Calculated properties

CrNi3 in R-3m, -3.6% biaxial strain in the (0001) plane, other dimensions held
functional: PBE
N(E) within ~0.2 eV of E_F: 1.374 states/eV per atom
avg. Fermi velocity v_F: 2.684 10⁵ m/s
spin polarisation near the Fermi level: -26.59 %
largest local magnetic moment (spin contribution): 0.398 Bohr magnetons
elastic strain energy: 54.58 meV per atom
mean in-plane stress (negative in compression): -23.83 GPa